Calculated properties

r²SCAN+rVV10 gives Rb2LiAgCl6 (I4/mmm) a net magnetization of 0.00 μB/atom.
r2SCAN gives YGaAl (P-6m2) a ΔHf of -0.66 eV/atom.